DFT results

compound	system	functional	remark	result
amorphous mixed oxide of indium, gallium and zinc in the atomic proportions 1:2:1	In atom (neighbours O at 2.13, 2.15, 2.17, 2.24, 2.31, 2.37 and 2.59 Å; nearest metal Ga at 3.00 Å), defect-free, quenched sample 5	r2SCAN	not checked against measurements; a learned potential made the glass	initial-state indium 1s core-electron binding energy minus its mean value in the film without defects -0.06 eV
amorphous In-Ga-Zn oxide (In:Ga:Zn = 2:1:1)	In atom (bonded to 5 O; 3.61 Å from the defect) at an O vacancy holding one H (charge -1; as H on metal; the missing O was bonded to 1 In, 1 Ga and 1 Zn; nearest metals Ga at 1.5 Å, In at 1.8 Å, Zn at 2.1 Å, In at 3.6 Å and In at 3.6 Å)	r2SCAN	not checked against measurements; a learned potential made the glass; it may ionize in a larger cell; metals trap two of the electrons, and in HSE06 such forms are almost never as stable as charge +1; without the cell's charged background, about 0.2 eV higher per unit of positive charge; with the core hole its sign may differ	initial-state indium 1s core-electron binding energy minus its mean value in the film without defects -0.13 eV; initial-state chemical shift of the In 1s XPS binding energy from the same atom's defect-free value 0.01 eV
indium gallium oxide (amorphous, 1 In per 5 Ga)	In atom (neighbours O at 2.08, 2.12, 2.13, 2.17, 2.23 and 2.35 Å; nearest metal Ga at 2.90 Å; 2.51 Å from the defect) at interstitial H (charge +1; as a hydroxyl; nearest metals Ga at 2.4 Å, Ga at 2.5 Å, In at 2.5 Å, Ga at 2.7 Å and Ga at 3.3 Å)	r2SCAN	not checked against measurements; a learned potential made the glass; without the cell's charged background, about 0.2 eV higher per unit of positive charge; with the core hole its sign may differ	initial-state indium 1s core-electron binding energy minus its mean value in the film without defects -0.11 eV; initial-state chemical shift of the In 1s XPS binding energy from the same atom's defect-free value 0.28 eV
indium gallium oxide (amorphous, 1 In per 1 Ga)	In atom (bonded to 4 O; to 5 O without the defect; 3.89 Å from the defect) at an O vacancy with one H 3.3 Å away (charge -1; as H on metal; the missing O was bonded to 1 In and 2 Ga; the metals nearest to the vacant site are In at 1.5 Å, Ga at 1.7 Å, Ga at 2.7 Å, Ga at 3.5 Å and In at 3.7 Å)	r2SCAN	not checked against measurements; a learned potential made the glass; metals trap two of the electrons, and in HSE06 such forms are almost never as stable as charge +1; without the cell's charged background, about 0.2 eV higher per unit of positive charge; with the core hole its sign may differ	initial-state indium 1s core-electron binding energy minus its mean value in the film without defects 0.65 eV; initial-state chemical shift of the In 1s XPS binding energy from the same atom's defect-free value 0.42 eV
amorphous mixed oxide of indium, gallium and zinc in the atomic proportions 10:1:1	In atom (bonded to 5 O; 2.87 Å from the defect) at an O vacancy holding two H (charge +2; as one H on metal and a hydroxyl; the missing O was bonded to 2 In and 1 Ga; nearest metals Ga at 1.8 Å, In at 2.0 Å, In at 2.3 Å, In at 3.2 Å and In at 3.5 Å)	r2SCAN	not checked against measurements; a learned potential made the glass; without the cell's charged background, about 0.2 eV higher per unit of positive charge; with the core hole its sign may differ	initial-state indium 1s core-electron binding energy minus its mean value in the film without defects 0.10 eV; initial-state chemical shift of the In 1s XPS binding energy from the same atom's defect-free value -0.14 eV
amorphous mixed oxide of indium, gallium and zinc in the atomic proportions 2:3:1	In atom (bonded to 6 O; 3.09 Å from the defect) at interstitial H (charge -1; as H on metal; nearest metals In at 1.9 Å, In at 2.0 Å, Ga at 2.7 Å, In at 3.1 Å and Zn at 3.2 Å)	r2SCAN	not checked against measurements; a learned potential made the glass; usually not the lowest form at this charge; includes a lasting rearrangement of the glass; without the cell's charged background, about 0.2 eV higher per unit of positive charge; with the core hole its sign may differ	initial-state indium 1s core-electron binding energy minus its mean value in the film without defects -0.28 eV; initial-state chemical shift of the In 1s XPS binding energy from the same atom's defect-free value -0.95 eV
amorphous In-Ga-Zn oxide (In:Ga:Zn = 1:4:1)	In atom (bonded to 5 O; 3.98 Å from the defect) at an O vacancy (charge +2; the missing O was bonded to 1 In and 2 Ga; nearest metals Ga at 2.6 Å, In at 2.6 Å, Ga at 2.8 Å, Ga at 3.0 Å and Ga at 3.2 Å)	r2SCAN	not checked against measurements; a learned potential made the glass; without the cell's charged background, about 0.2 eV higher per unit of positive charge; with the core hole its sign may differ	initial-state indium 1s core-electron binding energy minus its mean value in the film without defects -0.33 eV; initial-state chemical shift of the In 1s XPS binding energy from the same atom's defect-free value 0.03 eV
amorphous mixed oxide of indium, gallium and zinc in the atomic proportions 5:1:6	In atom (bonded to 6 O; 3.68 Å from the defect) at interstitial H (charge -1; as a hydroxyl; nearest metals In at 2.7 Å, Zn at 2.7 Å, Ga at 2.8 Å, Zn at 2.8 Å and Zn at 3.3 Å)	r2SCAN	not checked against measurements; a learned potential made the glass; it may ionize in a larger cell; metals trap two of the electrons, and in HSE06 such forms are almost never as stable as charge +1; without the cell's charged background, about 0.2 eV higher per unit of positive charge; with the core hole its sign may differ	initial-state indium 1s core-electron binding energy minus its mean value in the film without defects 0.07 eV; initial-state chemical shift of the In 1s XPS binding energy from the same atom's defect-free value 0.07 eV
amorphous mixed oxide of indium, gallium and zinc in the atomic proportions 4:1:1	In atom (bonded to 5 O; to 6 O without the defect; 2.54 Å from the defect) at an O vacancy (charge +2; the missing O was bonded to 3 In; nearest metals In at 2.3 Å, In at 2.5 Å, In at 2.8 Å, In at 3.0 Å and In at 3.1 Å)	r2SCAN	not checked against measurements; a learned potential made the glass; without the cell's charged background, about 0.2 eV higher per unit of positive charge; with the core hole its sign may differ	initial-state indium 1s core-electron binding energy minus its mean value in the film without defects -0.10 eV; initial-state chemical shift of the In 1s XPS binding energy from the same atom's defect-free value 0.48 eV
amorphous InGaZnO4 (cooled at 270 K/ps)	In atom (bonded to 6 O; 2.79 Å from the defect) at an O vacancy (charge +2; the missing O was bonded to 1 In and 2 Ga; nearest metals Ga at 2.0 Å, In at 2.1 Å, In at 2.8 Å, Ga at 3.0 Å and Ga at 3.1 Å)	r2SCAN	not checked against measurements; a learned potential made the glass; without the cell's charged background, about 0.2 eV higher per unit of positive charge; with the core hole its sign may differ	initial-state indium 1s core-electron binding energy minus its mean value in the film without defects 0.49 eV; initial-state chemical shift of the In 1s XPS binding energy from the same atom's defect-free value 0.01 eV
indium zinc oxide (amorphous, 2 In per 1 Zn)	In atom (bonded to 6 O; 3.66 Å from the defect) at interstitial H (charge -1; as H on metal; nearest metals Zn at 1.6 Å, Zn at 2.2 Å, Zn at 2.7 Å, In at 2.8 Å and Zn at 3.0 Å)	r2SCAN	not checked against measurements; a learned potential made the glass; usually not the lowest form at this charge; includes a lasting rearrangement of the glass; without the cell's charged background, about 0.2 eV higher per unit of positive charge; with the core hole its sign may differ	initial-state indium 1s core-electron binding energy minus its mean value in the film without defects -0.15 eV; initial-state chemical shift of the In 1s XPS binding energy from the same atom's defect-free value -0.08 eV
indium gallium oxide (amorphous, 1 In per 2 Ga)	In atom (bonded to 5 O; to 6 O without the defect; 2.90 Å from the defect) at interstitial H (charge -1; as a hydroxyl; nearest metals Ga at 2.4 Å, Ga at 2.6 Å, In at 2.7 Å, Ga at 2.9 Å and In at 2.9 Å)	r2SCAN	not checked against measurements; a learned potential made the glass; metals trap two of the electrons, and in HSE06 such forms are almost never as stable as charge +1; includes a lasting rearrangement of the glass; without the cell's charged background, about 0.2 eV higher per unit of positive charge; with the core hole its sign may differ	initial-state indium 1s core-electron binding energy minus its mean value in the film without defects 0.06 eV; initial-state chemical shift of the In 1s XPS binding energy from the same atom's defect-free value 0.28 eV
amorphous In$_2$O$_3$ (a-In$_2$O$_3$)	In atom (bonded to 5 O; to 6 O without the defect; 3.04 Å from the defect) at interstitial H (charge +1; as a hydroxyl; nearest metals In at 2.5 Å, In at 2.6 Å, In at 2.7 Å, In at 2.8 Å and In at 3.0 Å)	r2SCAN	not checked against measurements; a learned potential made the glass; without the cell's charged background, about 0.2 eV higher per unit of positive charge; with the core hole its sign may differ	initial-state indium 1s core-electron binding energy minus its mean value in the film without defects -0.01 eV; initial-state chemical shift of the In 1s XPS binding energy from the same atom's defect-free value 0.07 eV
amorphous In-Zn oxide (In:Zn = 5:1)	In atom (bonded to 5 O; 3.83 Å from the defect) at an O vacancy (charge 0; the missing O was bonded to 1 In and 2 Zn; nearest metals Zn at 1.6 Å, Zn at 1.6 Å, In at 1.8 Å, In at 3.1 Å and In at 3.6 Å)	r2SCAN	not checked against measurements; a learned potential made the glass; with the core hole its sign may differ	initial-state indium 1s core-electron binding energy minus its mean value in the film without defects 0.06 eV; initial-state chemical shift of the In 1s XPS binding energy from the same atom's defect-free value 0.04 eV
amorphous mixed oxide of indium, gallium and zinc in the atomic proportions 4:2:3	In atom (bonded to 5 O; to 6 O without the defect; 2.75 Å from the defect) at an O vacancy holding one H (charge -1; as H on metal; the missing O was bonded to 3 In and 1 Zn; nearest metals In at 2.0 Å, In at 2.0 Å, Zn at 2.3 Å, In at 2.7 Å and Zn at 3.2 Å)	r2SCAN	not checked against measurements; a learned potential made the glass; it may ionize in a larger cell; metals trap two of the electrons, and in HSE06 such forms are almost never as stable as charge +1; without the cell's charged background, about 0.2 eV higher per unit of positive charge; with the core hole its sign may differ	initial-state indium 1s core-electron binding energy minus its mean value in the film without defects -0.01 eV; initial-state chemical shift of the In 1s XPS binding energy from the same atom's defect-free value 0.21 eV
amorphous mixed oxide of indium, gallium and zinc in the atomic proportions 3:2:1	In atom (bonded to 6 O; 3.53 Å from the defect) at an O vacancy with one H 2.8 Å away (charge -1; as H on metal; the missing O was bonded to 4 In; the metals nearest to the vacant site are In at 1.7 Å, In at 2.0 Å, In at 2.2 Å, In at 2.4 Å and Ga at 3.4 Å)	r2SCAN	not checked against measurements; a learned potential made the glass; it may ionize in a larger cell; metals trap two of the electrons, and in HSE06 such forms are almost never as stable as charge +1; without the cell's charged background, about 0.2 eV higher per unit of positive charge; with the core hole its sign may differ	initial-state indium 1s core-electron binding energy minus its mean value in the film without defects -0.19 eV; initial-state chemical shift of the In 1s XPS binding energy from the same atom's defect-free value -0.09 eV
amorphous mixed oxide of indium, gallium and zinc in the atomic proportions 5:1:3	In atom (bonded to 6 O; 2.49 Å from the defect) at interstitial H (charge -1; as a hydroxyl; nearest metals In at 2.5 Å, In at 2.5 Å, Zn at 2.5 Å, In at 2.6 Å and In at 2.7 Å)	r2SCAN	not checked against measurements; a learned potential made the glass; it may ionize in a larger cell; metals trap two of the electrons, and in HSE06 such forms are almost never as stable as charge +1; includes a lasting rearrangement of the glass; without the cell's charged background, about 0.2 eV higher per unit of positive charge; with the core hole its sign may differ	initial-state indium 1s core-electron binding energy minus its mean value in the film without defects 0.22 eV; initial-state chemical shift of the In 1s XPS binding energy from the same atom's defect-free value -0.13 eV
amorphous mixed oxide of indium, gallium and zinc in the atomic proportions 2:1:2	In atom (with a share of the trapped electrons; neighbours O at 2.12, 2.22 and 2.29 Å; nearest metal Ga at 2.73 Å; 1.62 Å from the defect) at an O vacancy holding one H (charge -1; as H on metal; the missing O was bonded to 2 In and 1 Ga; nearest metals Ga at 1.6 Å, In at 1.6 Å, In at 2.8 Å, Ga at 3.2 Å and Zn at 3.5 Å)	r2SCAN	not checked against measurements; a learned potential made the glass; it may ionize in a larger cell; metals trap two of the electrons, and in HSE06 such forms are almost never as stable as charge +1; without the cell's charged background, about 0.2 eV higher per unit of positive charge; with the core hole its sign may differ	initial-state indium 1s core-electron binding energy minus its mean value in the film without defects 0.26 eV; initial-state chemical shift of the In 1s XPS binding energy from the same atom's defect-free value -0.05 eV
indium gallium oxide (amorphous, 2 In per 1 Ga)	In atom (bonded to 6 O; 3.70 Å from the defect) at an O vacancy with one H 4.4 Å away (charge +1; as H on metal; the missing O was bonded to 1 In and 2 Ga; the metals nearest to the vacant site are Ga at 2.1 Å, Ga at 2.5 Å, In at 2.7 Å, In at 3.1 Å and Ga at 3.2 Å)	r2SCAN	not checked against measurements; a learned potential made the glass; without the cell's charged background, about 0.2 eV higher per unit of positive charge; with the core hole its sign may differ	initial-state indium 1s core-electron binding energy minus its mean value in the film without defects -0.07 eV; initial-state chemical shift of the In 1s XPS binding energy from the same atom's defect-free value 0.03 eV
indium zinc oxide (amorphous, 1 In per 2 Zn)	In atom (bonded to 6 O; to 5 O without the defect; 2.52 Å from the defect) at interstitial H (charge -1; as a hydroxyl; nearest metals Zn at 2.2 Å, In at 2.5 Å, Zn at 2.5 Å, Zn at 2.6 Å and Zn at 2.7 Å)	r2SCAN	not checked against measurements; a learned potential made the glass; it may ionize in a larger cell; metals trap two of the electrons, and in HSE06 such forms are almost never as stable as charge +1; includes a lasting rearrangement of the glass; without the cell's charged background, about 0.2 eV higher per unit of positive charge; with the core hole its sign may differ	initial-state indium 1s core-electron binding energy minus its mean value in the film without defects -0.29 eV; initial-state chemical shift of the In 1s XPS binding energy from the same atom's defect-free value -0.54 eV
amorphous mixed oxide of indium, gallium and zinc in the atomic proportions 3:1:1	In atom (neighbours O at 2.02, 2.05, 2.07 and 2.16 Å; nearest metal Zn at 2.84 Å; 2.59 Å from the defect) at an O vacancy (charge +2; the missing O was bonded to 3 In and 1 Zn; nearest metals In at 2.5 Å, In at 2.6 Å, Zn at 2.7 Å, In at 2.9 Å and In at 3.4 Å)	r2SCAN	not checked against measurements; a learned potential made the glass; without the cell's charged background, about 0.2 eV higher per unit of positive charge; with the core hole its sign may differ	initial-state indium 1s core-electron binding energy minus its mean value in the film without defects 0.58 eV; initial-state chemical shift of the In 1s XPS binding energy from the same atom's defect-free value 0.68 eV
amorphous mixed oxide of indium, gallium and zinc in the atomic proportions 1:3:2	In atom (neighbours O at 2.09, 2.09, 2.14, 2.18 and 2.21 Å; nearest metal Ga at 3.25 Å; 2.48 Å from the defect) at interstitial H (charge +1; as a hydroxyl; nearest metals Zn at 2.4 Å, In at 2.5 Å, Zn at 2.6 Å, Ga at 2.8 Å and Zn at 3.5 Å)	r2SCAN	not checked against measurements; a learned potential made the glass; without the cell's charged background, about 0.2 eV higher per unit of positive charge; with the core hole its sign may differ	initial-state indium 1s core-electron binding energy minus its mean value in the film without defects 0.38 eV; initial-state chemical shift of the In 1s XPS binding energy from the same atom's defect-free value 0.63 eV
indium zinc oxide (amorphous, 1 In per 1 Zn)	In atom (bonded to 5 O; 3.12 Å from the defect) at interstitial H (charge +1; as a hydroxyl; nearest metals Zn at 2.3 Å, Zn at 2.3 Å, Zn at 2.6 Å, In at 2.6 Å and In at 2.8 Å)	r2SCAN	not checked against measurements; a learned potential made the glass; without the cell's charged background, about 0.2 eV higher per unit of positive charge; with the core hole its sign may differ	initial-state indium 1s core-electron binding energy minus its mean value in the film without defects 0.33 eV; initial-state chemical shift of the In 1s XPS binding energy from the same atom's defect-free value 0.12 eV
indium gallium oxide (amorphous, 3 In per 1 Ga)	In atom (bonded to 5 O; to 6 O without the defect; 2.88 Å from the defect) at interstitial H (charge -1; as H on metal; nearest metals In at 1.8 Å, In at 1.9 Å, In at 2.9 Å, In at 3.2 Å and In at 3.3 Å)	r2SCAN	not checked against measurements; a learned potential made the glass; usually not the lowest form at this charge; without the cell's charged background, about 0.2 eV higher per unit of positive charge; with the core hole its sign may differ	initial-state indium 1s core-electron binding energy minus its mean value in the film without defects 0.15 eV; initial-state chemical shift of the In 1s XPS binding energy from the same atom's defect-free value 0.11 eV
amorphous mixed oxide of indium, gallium and zinc in the atomic proportions 2:1:3	In atom (bonded to 5 O; to 6 O without the defect; 2.47 Å from the defect) at an O vacancy (charge +2; the missing O was bonded to 3 In and 1 Ga; nearest metals In at 2.2 Å, In at 2.3 Å, In at 2.5 Å, Ga at 2.6 Å and Ga at 3.1 Å)	r2SCAN	not checked against measurements; a learned potential made the glass; without the cell's charged background, about 0.2 eV higher per unit of positive charge; with the core hole its sign may differ	initial-state indium 1s core-electron binding energy minus its mean value in the film without defects -0.31 eV; initial-state chemical shift of the In 1s XPS binding energy from the same atom's defect-free value -0.12 eV